Calculated properties

## BeZn5S4Te2 (space group Cm, no. 8)
DFT-PBEsol results
electron effective mass: 0.17 m₀

## InGaAs2O8 (space group C2, no. 5)
DFT-PBEsol results
electron effective mass: 0.45 m₀